First-principles data

With r2SCAN, we obtain for neutral antisite W on the Ti sublattice (next to 8 Ti and 6 W) in Ti3W5 (C2/m, no. 12) (24 atoms/cell) a density of states within about 0.4 eV of the Fermi level of 0.866 states/eV per atom.